Computed values

According to r2SCAN, the neutral point defect Au_{Pd} (next to 3 Au, 4 Pd and 5 Pt) in Au1 Pd4 Pt3 [C2/m, no. 12] (supercell size: 32 atoms) has an average nearest-neighbor outward relaxation at the defect site of 0.017 Å and a max. displacement of host atoms of 0.024 Å.
At the r2SCAN+D3(BJ) level, a neutral Se vacancy (site 3 of 5) in Hf4ZrSe5Te5 [P3m1] (45-atom cell) shows an average nearest-neighbor outward relaxation at the defect site of 0.327 Å and a max. displacement of host atoms of 0.340 Å.
At the r2SCAN level, a neutral P-on-Rh antisite in CaRhCoP2 [I-4m2] (25-atom cell) shows an average nearest-neighbor outward relaxation at the defect site of 0.092 Å and a max. displacement of host atoms of 0.360 Å.
At the r2SCAN level, a neutral Mg vacancy in MgLa2YO [P4/mmm] (40-atom cell) shows an average nearest-neighbor outward relaxation at the defect site of 0.002 Å and a max. displacement of host atoms of 0.221 Å.
At the r2SCAN level, a neutral Mn-on-Sr antisite in SrB2MnO6 [R-3] (40-atom cell) shows an average nearest-neighbor outward relaxation at the defect site of -0.136 Å and a max. displacement of host atoms of 0.141 Å.
At the r2SCAN level, the neutral point defect P_{Co} in Co1 Mn1 P6 [C2/m, no. 12] (supercell size: 32 atoms) shows an average nearest-neighbor outward relaxation at the defect site of 0.160 Å and a max. displacement of host atoms of 0.172 Å.
At the r2SCAN level, the neutral point defect Sc_{Pt} (11-fold site) in P1 Pt5 Sc1 [P4/mmm, no. 123] (supercell size: 28 atoms) (remark: doubtful: a label or description may not fit the structure that was computed) shows an average nearest-neighbor outward relaxation at the defect site of 0.137 Å.
According to r2SCAN, the neutral point defect V_{Al} (next to 3 Ag and 9 Al) in Ag2 Al3 [R-3m, no. 166] (supercell size: 35 atoms) has an average nearest-neighbor outward relaxation at the defect site of -0.032 Å and a max. displacement of host atoms of 0.056 Å.
At the r2SCAN level, the neutral point defect V_{Ti} (site 2 of 2) in Al1 Co2 Cu2 Ga1 Ti2 [P-4m2, no. 115] (supercell size: 32 atoms) shows an average nearest-neighbor outward relaxation at the defect site of -0.411 Å and a max. displacement of host atoms of 0.937 Å.
At the r2SCAN level, the neutral point defect Zr_{Ag} in Ag1 Zr4 [I4/mmm, no. 139] (supercell size: 25 atoms) shows an average nearest-neighbor outward relaxation at the defect site of 0.025 Å and a max. displacement of host atoms of 0.057 Å.
At the r2SCAN level, the neutral point defect Rh_{Ga} (site 3 of 3) in Cu1 Ga4 Rh3 Sr2 [P-4m2, no. 115] (supercell size: 30 atoms) shows an average nearest-neighbor outward relaxation at the defect site of -0.045 Å and a max. displacement of host atoms of 0.200 Å.
According to HSE06, a neutral I vacancy (site 2 of 3) in KNa4I5 [Immm] (30-atom cell) has an average nearest-neighbor outward relaxation at the defect site of -0.069 Å and a max. displacement of host atoms of 0.140 Å.
According to PBEsol, a neutral Co-on-Ru antisite (next to 1 Co, 5 Ru and 8 Ti) in Ti3TaRu3Co [P4mm] (32-atom cell) has an average nearest-neighbor outward relaxation at the defect site of -0.009 Å and a max. displacement of host atoms of 0.019 Å.
At the PBEsol level, the neutral point defect In_{Sb} (site 4 of 4) in Al1 As2 In5 Sb4 [Pmm2, no. 25] (supercell size: 24 atoms) shows an average nearest-neighbor outward relaxation at the defect site of -0.006 Å and a max. displacement of host atoms of 0.111 Å.
At the r2SCAN level, a neutral Te vacancy (site 2 of 2) in CaMo6Te6 [P-6] (26-atom cell) shows an average nearest-neighbor outward relaxation at the defect site of 0.007 Å and a max. displacement of host atoms of 0.223 Å.
According to r2SCAN+D3(BJ), the neutral point defect V_{Te} (site 3 of 3) in In8 S1 Se4 Te3 [P3m1, no. 156] (supercell size: 48 atoms) has an average nearest-neighbor outward relaxation at the defect site of -0.467 Å and a max. displacement of host atoms of 0.482 Å.
At the r2SCAN level, the neutral point defect La_{Pd} in Ge2 La1 Pd1 Zn1 [I-4m2, no. 119] (supercell size: 25 atoms) shows an average nearest-neighbor outward relaxation at the defect site of 0.254 Å and a max. displacement of host atoms of 0.259 Å.
At the r2SCAN level, the neutral point defect V_{C} (site 7 of 7) in C7 Nb2 Ta4 Ti1 [Cm, no. 8] (supercell size: 42 atoms) shows an average nearest-neighbor outward relaxation at the defect site of 0.099 Å and a max. displacement of host atoms of 0.108 Å.
At the r2SCAN+D3(BJ) level, the neutral point defect V_{Se} (2-fold site) in Ga1 In1 Se3 [C2/m, no. 12] (supercell size: 30 atoms) shows an average nearest-neighbor outward relaxation at the defect site of -0.355 Å and a max. displacement of host atoms of 0.415 Å.
At the r2SCAN level, the neutral point defect Cd_{Te} (next to 4 Cd and 2 Mg) in Cd1 Mg1 Te2 [C2/m, no. 12] (supercell size: 48 atoms) shows an average nearest-neighbor outward relaxation at the defect site of 0.228 Å and a max. displacement of host atoms of 0.335 Å.
At the r2SCAN level, the neutral point defect Zr_{Sn} (6-fold site) in Cu1 Sn1 Zr1 [P31m, no. 157] (supercell size: 27 atoms) shows an average nearest-neighbor outward relaxation at the defect site of 0.049 Å and a max. displacement of host atoms of 0.110 Å.
At the r2SCAN level, the neutral point defect V_{In} (site 2 of 6) in As1 In8 P7 [Amm2, no. 38] (supercell size: 32 atoms) shows an average nearest-neighbor outward relaxation at the defect site of -0.142 Å and a max. displacement of host atoms of 0.157 Å.
At the r2SCAN level, the neutral point defect V_{Si} (4-fold site) in Au4 In1 Si3 Sr2 [P-4m2, no. 115] (supercell size: 30 atoms) shows an average nearest-neighbor outward relaxation at the defect site of 0.230 Å and a max. displacement of host atoms of 0.260 Å.
According to PBEsol, a neutral U vacancy in CsUZrTe5 [Pmma] (32-atom cell) has an average nearest-neighbor outward relaxation at the defect site of 0.029 Å and a max. displacement of host atoms of 0.152 Å.